Simulation summary

## rhombohedral scandium iodide (space group R-3), nanosheet, 2-layer slab
rVV10 results
IP: 6.2 eV

## CdCl<sub>2</sub>F<sub>2</sub>Rb<sub>2</sub>, (100)-oriented film, around 9 Å in thickness, indices relative to the ordered structure's axes
vdW-DF-cx results
IP: 6.0 eV

## Hf<sub>3</sub>SSe<sub>2</sub>Te<sub>3</sub>, nanosheet
mTASK results
IP: 4.5 eV

## AcPtI, sheet
revTPSS results
IP: 4.7 eV